Computed values

formula & method & result \\
\hline
diamond NV⁻ (back-site Si, ¹³C abundance 0.53%, ²⁹Si abundance 10%) at strain ε = (0, 0, +1)% & r2SCAN with core polarisation & ¹³C Fermi contact term at C1 153 MHz \\
NV⁻ center in 3C-SiC (2.4% ¹³C, 2% ²⁹Si) with a side Ge atom under (−2, −2, 0)% strain & VASP (PBE) and PyCCE & ¹³C Fermi contact term at C1 66.1 MHz; nuclear memories per centre 0.391; inhomogeneous dephasing time T$_2$* 2.15 µs; Hahn-echo decay time 1.40 ms \\
3C-SiC:NV⁻ (3% C-13, 6% Si-29) with one back Sn at an applied strain of (−0.7, −0.7, 0)% & our DFT code (PBE, 216 sites) and PyCCE & ¹³C Fermi contact term at C1 81.7 MHz; nuclear memories per centre 0.928; inhomogeneous dephasing time T$_2$* 0.443 µs; Hahn-echo decay time 0.978 ms \\